Calculated properties

[PBEsol] boron suboxide (B6O) (space group R-3m), uniaxial [1-100] strain of +1.6%, laterally clamped (remark: without LO-TO splitting): highest zone-center phonon frequency = 1132 cm-1
[HSEsol] Mn2Ta2O7 (space group Fd-3m) (remark: not the ground state): theoretical band gap = 2.93 eV
[BLYP] CoNiB2 (space group Amm2): density of states within about 0.2 eV of the Fermi level = 0.509 states/eV per atom, mean Fermi velocity = 3.413 10⁵ m/s
[HSE06] platinum diphosphide (PtP2) (space group Pa-3), in the PtAs2 lattice: theoretical smallest direct gap = 1.583 eV
[PBEsol] Mg2Pb3S4Se (space group Imm2), (001) biaxial strain, ε = +3%: volume = 24.1 Å³/atom
[r2SCAN] hafnium titanate (HfTiO4) (space group C2/m): theoretical smallest direct gap = 3.417 eV
[PBE] SrLa2TiO6 (space group R32): theoretical smallest direct gap = 2.270 eV
[PBE+U] YLu2Fe3O9 (space group Cmc2_1): largest spin moment on one atom = 4.260 μB